Computed values

Crystal  Space group  Method  Mean electron mass [m_e]
LuSi2NbO8  I-4m2, no. 119  DFT (PBEsol)  1.97